Simulation summary

Compound & Space group & System & Method & Result \\
\hline
In₂AgSr & Cmcm, orthorhombic & In_Ag× defect, periodic cell with 32 atoms & EV93 & density of states within about 0.4 eV of the Fermi level 0.383 states/eV per atom \\
B2 RuAl & Pm-3m & Sb substituting for Al, 6.25% Sb & LDA & density of states within about 0.4 eV of the Fermi level 0.718 states/eV per atom \\
Ni₆PtGe & P6̄m2, hexagonal & V_Ni× defect (site 2 of 2), periodic cell with 24 atoms & optPBE-vdW & density of states within about 0.4 eV of the Fermi level 1.484 states/eV per atom; spin polarisation near the Fermi level -14.34 %; net spin moment of the cell 3.31 μB; largest spin moment on one atom 0.234 μB \\
MoPdP₂ & P6₃/mmc, hexagonal & Pd_Mo× defect, periodic cell with 32 atoms & vdW-DF-cx & density of states within about 0.4 eV of the Fermi level 0.402 states/eV per atom \\
MoZn3 & Pm-3m & - & SOGGA11 & density of states within about 0.4 eV of the Fermi level 0.313 states/eV per atom \\
Ti5Ge3 & P63/mcm & Co substituting for Ge, 1 in 12 & r2SCAN+rVV10 & density of states within about 0.4 eV of the Fermi level 0.737 states/eV per atom \\
W3ZrS6Te2 & Imm2 & - & rVV10 & density of states within about 0.4 eV of the Fermi level 0.440 states/eV per atom \\
Nb2WAlC2 & P3m1 & - & r2SCAN+rVV10 & density of states within about 0.4 eV of the Fermi level 0.401 states/eV per atom \\
WZrN & P4/nmm, tetragonal & Nᵢ× defect, periodic cell with 24 atoms & PBEsol & density of states within about 0.4 eV of the Fermi level 0.691 states/eV per atom \\
HgCdS₂ & P4/mmm, tetragonal & - & PBEsol & density of states within about 0.4 eV of the Fermi level 0.243 states/eV per atom; energy of mixing from CdS and HgS in the Fm-3m structure 5.809 meV/atom \\
Sc₈C₄S₂TeSe & Imm2, orthorhombic & - & BEEF-vdW & density of states within about 0.4 eV of the Fermi level 0.160 states/eV per atom \\
MoW₃ & C2/m, monoclinic & - & r²SCAN & density of states within about 0.4 eV of the Fermi level 0.469 states/eV per atom \\
AlCu₂Ni₃ & P3̄, trigonal & V_Al× defect, periodic cell with 36 atoms & PBEsol & density of states within about 0.4 eV of the Fermi level 1.031 states/eV per atom; spin polarisation near the Fermi level -16.73 %; net spin moment of the cell 3.018 μB; largest spin moment on one atom 0.251 μB \\
C54 titanium disilicide & - & Ag_Ti defect, substituted fraction x = 1/12 & HSE06 & density of states within about 0.4 eV of the Fermi level 0.273 states/eV per atom \\
IrRh2Ni5 & I4/mmm & Fe substituting for Ir, 1 in 4 & r²SCAN & density of states within about 0.4 eV of the Fermi level 1.135 states/eV per atom; spin polarisation near the Fermi level -43.38 %; net spin moment of the cell 27.31 μB; largest spin moment on one atom 3.136 μB \\
Pt₂YGe & P6₃/mmc, hexagonal & V_Pt× defect, periodic cell with 32 atoms & HSE06 & density of states within about 0.4 eV of the Fermi level 0.311 states/eV per atom \\
Ir₂Ca₂GeSi & P4mm, tetragonal & - & r²SCAN & density of states within about 0.4 eV of the Fermi level 0.449 states/eV per atom \\
TaZrK₂O₆ & Fm3̄m, cubic & - & OFR2 & density of states within about 0.4 eV of the Fermi level 0.485 states/eV per atom \\
Ni₂TiSc & P4/mmm, tetragonal & - & HISS & density of states within about 0.4 eV of the Fermi level 0.523 states/eV per atom \\
Ta₂Hf₆Si₂GeC & C2, monoclinic & - & r²SCAN & density of states within about 0.4 eV of the Fermi level 0.376 states/eV per atom; shear modulus (Hill average) 118.6 GPa; Young's modulus (Hill average) 288.8 GPa; energy of mixing from Hf3TaSiGe and Hf3TaSiC in the Aem2 structure 54.31 meV/atom; Poisson's ratio (Hill average) 0.217; longitudinal speed of sound in a polycrystal 5.072 km/s \\
GaIn₂Te₃ & P3̄m1, trigonal & Si_Ga defect, substituted fraction x = 1/4 & PBEsol & density of states within about 0.4 eV of the Fermi level 0.430 states/eV per atom \\
CoV₂MnMo₂ & C2/m, monoclinic & - & LDA (VWN) & density of states within about 0.4 eV of the Fermi level 1.295 states/eV per atom \\
Ru₃WTa₄ & I4/mmm, tetragonal & Zr_Ta defect, substituted fraction x = 1/16 & PBEsol & density of states within about 0.4 eV of the Fermi level 0.820 states/eV per atom \\
Bi₂MnSc₆ & P6̄2m, hexagonal & Si_Bi defect, 25% Si substitution & BLYP & density of states within about 0.4 eV of the Fermi level 0.912 states/eV per atom; spin polarisation near the Fermi level -5.08 %; net spin moment of the cell 1.139 μB; largest spin moment on one atom 1.934 μB \\